Simulation summary

C$_{4}$H$_{2}$N$_{2}$O$_{4}$ (space group P2$_{1}$2$_{1}$2$_{1}$) | HSE | calculated band gap: 3.19 eV